First-principles data

We ran r2SCAN+D4 on BaSrGa4O8 (space group F-43m) (remark: doubtful: the cell and its end members may not have kept one structure) and found that its enthalpy of mixing ΔH_mix from the Fd-3m end members SrGa2O4 and BaGa2O4 is 6.039 meV per atom.